Simulation summary

m-hafnium oxide, defect pair of substitutional lutetium on the hafnium site and substitutional sulfur on the oxygen site (Lu_{Hf}–S_{O}), charge +3, on the O site with 3 Hf at 2.04 to 2.14 Å, atom: Lu with 6 O at 2.08 to 2.33 Å and 1 S at 2.79 Å, part of the defect; HSE06 ΔSCF on r2SCAN geometries (remark: such values missed their lab check, which had only other elements); Lu 4d XPS chemical shift vs. Lu on the Hf site (q = -1) 1.54 eV